Simulation summary

We ran r²SCAN+rVV10 on a wurtzite ZnO (0001) slab model (space group P63mc, 6 cation layers, no substrate) (2×2 cell, with 3 × (Cl⁻ added on the positive face and H⁺ added on the negative face) per 36 Å² cell) (remark: not checked against measurements) and found that its mean d(M–Cl_2c) at the P⁺ surface is 2.39 angstrom, its average net atomic charge (Bader) of chlorine with 2 cation neighbors at the polarization's positive face is -0.52 e, its mean d(M–O_4c) at the P⁺ surface is 2.00 angstrom and its average net atomic charge (Bader) of oxygen with 4 cation neighbors at the polarization's positive face is -1.24 e.